First-principles data

| crystal | case | functional | remark | result |
|---|---|---|---|---|
| gas-phase dissociative ionization e⁻ + BH2(NEtMe) → BH(NEtMe) + H⁺ + 2 e⁻ | - | ωB97M-V//ωB97X-D3(BJ) | not checked against measurements | minimum energy thermochemically required for the reaction at 0 K 18.03 eV |
| hydroxylated wurtzite ZnO(10-10), with 3.0 terminal OH, 3.0 bridging OH and 3.0 H2O per nm² | reaction O-H* + ZrCl4 → O-ZrCl3* + HCl (first ligand exchange), slab model with a 1.34 nm² lateral cell | r²SCAN+rVV10 | other bonds change too; the saddle may be that of another motion | Bader charge of reacting H (TS) 0.36 e; Bader charge of reacting Zr (TS) 2.52 e; Bader charge of reacting Cl (TS) -0.36 e |
| amorphous mixed oxide of indium, gallium and zinc in the atomic proportions 1:2:1 | Ga atom (neighbours O at 1.86, 1.90 and 1.98 Å; H at 1.55 Å; nearest metal Zn at 2.86 Å; 1.55 Å from the defect) at an O vacancy holding one H (charge -1; as H on metal; the missing O was bonded to 3 Ga; nearest metals In at 1.6 Å, Zn at 1.7 Å, In at 2.6 Å, Ga at 2.7 Å and Zn at 3.9 Å) | r²SCAN ΔSCF | not checked against measurements; a learned potential made the glass; metals trap two of the electrons, and in HSE06 such forms are almost never as stable as charge +1; without the cell's charged background, about 0.2 eV higher per unit of positive charge | EB(Ga 2p) − ⟨EB(Ga 2p, defect-free film)⟩ -0.14 eV |
| aqueous [NbO(C5H7O2)(OH)2(H2O)] | distorted octahedral, singlet, ligand bound by 2 carbonyl O; ligand, in any protonation state: acetylacetonate | B3LYP-D4/C-PCM with no outer waters | - | length of the O–H bond to the most positive H atom 0.971 Å; zero-point vibrational energy 431.0 kJ/mol; ligancy of Nb 6 |
| entrance-channel complex of the gas-phase MoO2Cl2 + HCOOH → MoO2(HCOO)Cl + HCl protolysis | singlet state | ωB97X-D3(BJ) | - | ΔS with respect to the free reactants at 298 K and 1 bar -161.7 J/(mol K); total Hirshfeld charge of the reactant 1 fragment -0.14 e |
| gaseous GaH2(NMe2) | name: (dimethylamido)dihydridogallium | PBE0-D3(BJ)//ωB97X-D3(BJ) | not checked against measurements; the ion is at best metastable | electron affinity (adiabatic) 0.03 eV; vertical detachment energy (VDE) of the anion 0.74 eV |
| θ-CuAl2(001) slab with one P atom substituted at the Cu site 3.5 Å below its Al-terminated surface | - | r²SCAN+rVV10 on rescaled rev-vdW-DF2 geometries | the same calculation in rev-vdW-DF2 missed its lab check on pure metals | E_form(P_Cu) with respect to PH3(g) − 3/2 H2(g) and solid Cu 1.16 eV |
| w-AlN:Gd with Gd at 8.33% of cation sites | (0001) film, biaxial strain ε = -1%, one Al44Gd4N48 quasirandom cell, no domain walls | r²SCAN+rVV10 | not checked against measurements | e33 1.42 C/m2; e31 -0.68 C/m2; e15 -0.42 C/m2; clamped-film piezoelectric coefficient e31,f -1.15 C/m2 |